Calculated properties

[HSE06] SrCaMn2O6 [Cmmm]: magnitude of the largest Mn magnetic moment within atomic spheres = 2.53 Bohr magnetons
[HSE06] monoclinic PuMnPb2O6 [C2/m, No. 12]: magnitude of the largest Mn magnetic moment within atomic spheres = 3.33 Bohr magnetons, magnitude of the largest Pu magnetic moment within atomic spheres = 2.68 Bohr magnetons, magnitude of the largest O magnetic moment within atomic spheres = 0.14 Bohr magnetons
[HSE06] monoclinic RbRhP2O8 [C2/m, No. 12]: magnitude of the largest Rh magnetic moment within atomic spheres = 0.85 Bohr magnetons, magnitude of the largest O magnetic moment within atomic spheres = 0.10 Bohr magnetons
[HSE06] monoclinic Ag3BrCl4 [Cc, No. 9]: magnitude of the largest Ag magnetic moment within atomic spheres = 0.31 Bohr magnetons, magnitude of the largest Br magnetic moment within atomic spheres = 0.30 Bohr magnetons, magnitude of the largest Cl magnetic moment within atomic spheres = 0.18 Bohr magnetons
[HSE06] TlAgMoCl6 [P21]: magnitude of the largest Mo magnetic moment within atomic spheres = 1.48 Bohr magnetons
[HSE06] K3Pt2O4 [Cmcm]: magnitude of the largest Pt magnetic moment within atomic spheres = 0.30 Bohr magnetons, magnitude of the largest O magnetic moment within atomic spheres = 0.11 Bohr magnetons
[HSE06] triclinic Sn2TiRbCl8 [P-1, No. 2]: magnitude of the largest Ti magnetic moment within atomic spheres = 0.81 Bohr magnetons
[HSE06] orthorhombic Mn3Sr4O10 [Cmce, No. 64]: magnitude of the largest Mn magnetic moment within atomic spheres = 2.56 Bohr magnetons
[HSE06] monoclinic PbTlRb2F6 [C2, No. 5]: magnitude of the largest Tl magnetic moment within atomic spheres = 0.23 Bohr magnetons
[HSE06] triclinic IrAgO4 [P-1, No. 2]: magnitude of the largest Ir magnetic moment within atomic spheres = 0.42 Bohr magnetons, magnitude of the largest O magnetic moment within atomic spheres = 0.38 Bohr magnetons
[HSE06] Bi2FeTiO6 [P1]: magnitude of the largest Fe magnetic moment within atomic spheres = 3.39 Bohr magnetons
[HSE06] monoclinic V3Ba2O9 [P21, No. 4]: magnitude of the largest V magnetic moment within atomic spheres = 0.72 Bohr magnetons